Calculated properties

Compound; Symmetry; System; Method; Remark; Result; experimental value
Al3As2Ga2P3; R3m; [0001] axis strained uniaxially by +0.75%; MACE-MPA-0 (machine-learned potential); -; "E(ε) − E(0) 0.506 meV per atom; longitudinal stress in uniaxial tension (+) or compression (−) 0.998 GPa"; -
FeNi; P4mm; ε_biax = -0.5% in the (001) plane; PBE; -; "lattice parameter a 2.492 Å; lattice parameter c 14.49 Å; ρ_calc 8.453 g cm⁻³; average nearest-neighbor distance ⟨dNN⟩ 2.492 Å; shortest bond length from Fe to its first coordination sphere 2.492 Å; longest Fe bond length in the first coordination shell 2.608 Å"; unstrained FeNi (tetrataenite, P4/mmm): density 8.28 g/cm³
LaNaO6Zr2; P4/mmm; -; r2SCAN; doubtful; hole conductivity effective mass (directional harmonic mean) 1.712 m₀; -
Mo3Re7; P3m1; -; SevenNet-l3i5 (machine-learned potential); without LO-TO splitting; highest optical phonon frequency at Γ 211 cm-1; -
PbPd3Te4; Pmmm; -; PBE; -; heat of formation -0.19 eV per atom; -
NiAs-type BiPt; -; -; PET-OMat-S (machine-learned potential); -; K0 107 GPa; -
Co2Ni; P4/nmm; -; EAM (force field); -; K0 178 GPa; -
6H-SiC; P63mc; started as P63mc; PBEsol; -; total energy with respect to the R3m structure -0.71 meV per atom; -
Al3N8Ta3; Pm; ε_biax = +0.75% in the (001) plane; PBEsol; -; calculated bandgap 2.02 eV; -
ordered Cd0.75Zn0.25Se; Pm; -; GLLB-SC; -; electron effective mass 0.10 m₀; -
baddeleyite-type HfO2; -; -; PBE; doubtful: it includes the strain energy of another functional's geometry; total energy relative to the CaF₂-type structure -82.28 meV per atom; -
BaCO3; R-3c; -; PBEsol; doubtful; lattice parameter c 19.92 Å; -
SnPbGeSi3N8; Pm; +1% biaxial strain in the (001) plane; PBE; -; "E(ε) − E(0) 1.587 meV per atom; average in-plane stress (tensile positive) 2.095 GPa"; -
Mo2Se3Te5W2; Pm; biaxially strained by +1.5% in the (001) plane, cell otherwise fixed; LDA; -; density of states N(E) averaged over approximately EF ± 0.4 eV 0.326 states/eV per atom; -
GaAlPSb; R3m; +3% biaxial strain in the (10-10) plane; PBEsol; without LO-TO splitting; highest optical phonon frequency at Γ 369 cm-1; -
GeHf2O8Si; Cmm2; -; PBEsol; -; "ρ_calc 7.769 g cm⁻³; average nearest-neighbor distance ⟨dNN⟩ 1.872 Å; lattice parameter a 6.418 Å; unit cell dimension b 6.461 Å; lattice parameter c 6.038 Å; average of the 6 shortest interatomic distances from the Hf site 2.059 Å"; -
NaH; Fm-3m; -; PBEsol; -; K0 24 GPa; bulk modulus 19 GPa (NaCl)
FeLaS3; R3m; at a pressure of 4.5 GPa; MACE-MPA-0 (machine-learned potential); doubtful: it relaxed to a cell whose proportions differ from the given one's by over 8%; average volume per atom 19.1 Å³/atom; -
wurtzite CdS; P6_3mc; ε_biax = -1.5% in the (0001) plane; PET-OMat-S (machine-learned potential); -; "E(ε) − E(0) 3.315 meV per atom; average in-plane stress (tensile positive) -1.365 GPa"; -
S2W; -; atomically thin sheet, in the unit cell of WSe2; r2SCAN; -; calculated minimum direct band gap 1.443 eV; -
ordered MnSe0.5Te0.5; P-6m2; -; PW91; -; net magnetization 0.00 μB per atom; -
MgO4Sn3; P4mm; -; SCAN; -; hole conductivity effective mass (directional harmonic mean) 0.921 m₀; -
Ag3Co2; R-3m; -; EAM (force field); without LO-TO splitting; highest optical phonon frequency at Γ 230 cm-1; -
ordered Zr0.5Ti0.5O2; P2/c; -; rigid-ion Morse (force field); -; average volume per atom 12.8 Å³/atom; -